{"compound": "clean Mo(110)", "system": "surface Mo atom (bonded to H and 10 Mo, and to C of the adsorbate; level with the adsorbate-free surface's top heavy atom; one of 2 alike) beside the adsorbed product of the step Pt(MeCp)Me3 → Pt(MeCp)Me2* + Me*, coverage 0.89 per nm²", "method": "r2SCAN ΔSCF on r2SCAN+rVV10 geometries", "remark": "its lab check passed, but had no case like this; the product may have lower forms", "Mo 3d5/2 core-level binding energy relative to EF (calibrated against one experimental peak) [eV]": 227.77, "ΔBE(Mo 3d5/2) vs. the substrate peak [eV]": -0.13, "initial-state contribution to the Mo 3d5/2 core-level shift relative to the substrate peak [eV]": -0.02, "final-state component of the Mo 3d5/2 CLS (referenced to the substrate line) [eV]": -0.11}